First-principles data

LaCoGe<sub>3</sub> (I4mm, tetragonal), Va<sub>Co</sub><sup>×</sup>, Co-rich | r2SCAN meta-GGA | E<sub>f</sub> (unrelaxed) 1.58 eV | total magnetic moment change ΔM 0.0 μB
Ti2Te (C2/m), neutral Te vacancy, site 4i at 0.43 0 0.8, Te-rich | r2SCAN meta-GGA | E<sub>f</sub> (unrelaxed) 3.43 eV | total magnetic moment change ΔM 1.5 μB
ZrMnSi<sub>2</sub> (Pbam, orthorhombic), Va<sub>Si</sub><sup>×</sup>, site 4h at 0.04 0.62 0.5, Si-rich | r2SCAN meta-GGA | E<sub>f</sub> (unrelaxed) 2.20 eV | total magnetic moment change ΔM 0.0 μB
CaHfO<sub>3</sub> (R-3, rhombohedral), Va<sub>O</sub><sup>×</sup>, O-rich | r2SCAN meta-GGA | E<sub>f</sub> (unrelaxed) 7.11 eV | total magnetic moment change ΔM 0.0 μB